Simulation summary

r²SCAN+D3(BJ) gives rhombohedral BiSbSeTe2 (R3m) (remark: doubtful: it includes the strain energy of another functional's geometry) a ΔH_f of -0.26 eV/atom.